DFT results

Crystal	Symmetry	Functional	Result
monoclinic cerium silver bromide Ce2AgBr8	C2/m	r2SCAN+rVV10	volume magnetization μ0M 0.036 T; P(EF) 100 %
NpOBr	R-3m	r2SCAN+rVV10	effective hole mass parallel to the ab plane 8.0 m₀; mh* (∥ c) 18 m₀
Ag5Zn4Sn	P4/mmm	DFT-r2SCAN	Fermi-level DOS including spin-orbit effects 0.26 per eV per atom
Mn2Pt9Sn	P4/mmm	DFT-r2SCAN	cell volume per atom 15.4 Å^3/atom